DFT results

formula	space group	system	method	remark	result
SiC (carborundum)	C2/m	gallium dopant on a silicon site (Ga$_\text{Si}$) (3-fold site), 1 out of 36	DFT-LDA	-	calculated gap between filled and empty levels 0.000 eV
Al$_{2}$CaSi$_{2}$(11$\bar{2}$0)	P$\bar{3}$m1	t$_{film}$ = 4.2 Å	GGA-PBE	-	mean distance to the nearest neighbour 2.576 Å; distance between the film's outermost nuclei 2.445 Å; shortest distance between two atoms 2.473 Å
Sc4In3N7	R-3m	Ti substituting for Sc (site 2 of 2), 8.33% Ti	GGA-PBE	-	lattice constant a 3.245 Å; lattice constant c 55.50 Å; mean distance from the doped site to its 6 nearest neighbours 2.195 Å; change in volume per atom -0.997 %
WIrO$_{5}$(110)	Amm2	t$_{film}$ = 5.5 Å	r²SCAN	-	work function 7.51 eV
Ru2Pt	Immm	neutral Pt vacancy, 27-atom cell	GGA-PBEsol	-	density of states within about 0.4 eV of the Fermi level 0.957 states/eV per atom
ilmenite-type potassium metaantimonate(11$\bar{2}$0)	-	t$_{film}$ = 8.1 Å	GGA-PBEsol	-	calculated smallest direct gap 2.278 eV
MoTiTe$_{4}$	Pmn2$_{1}$	2D form, 2L	r²SCAN+D3(BJ)	-	density of states within about 0.2 eV of the Fermi level 0.602 states/eV per atom
δ-titanium(III) nitride	-	tin dopant on a titanium site (Sn$_\text{Ti}$), 1 out of 16	PET-MAD-S 1.6 (machine-learned potential)	-	substitution energy 6.06 eV
CrMo$_{3}$N$_{4}$	P$\bar{6}$m2	neutral antisite chromium on the molybdenum sublattice (Cr$_\text{Mo}$) (site 1 of 2), cell size N$_{atoms}$ = 32	r²SCAN	doubtful	density of states within about 0.4 eV of the Fermi level 0.553 states/eV per atom
ordered Sn$_{0.125}$Si$_{0.375}$Ge$_{0.5}$	Pmm2	neutral antisite tin on the germanium sublattice (Sn$_\text{Ge}$) (next to 2 Si and 2 Sn), 32-atom cell, μ$_{i}$ = μ$_{i}$(pure element)	optB88-vdW	-	formation energy 0.46 eV
Al$_{3}$Ga$_{3}$As$_{2}$PSb$_{3}$(10$\bar{1}$0)	P31m	t$_{film}$ = 18.8 Å	PBEsol+D3	-	ionization potential 4.58 eV
WTa(010)	Imma	t$_{film}$ = 9.1 Å	GGA-PBE	-	work function 4.69 eV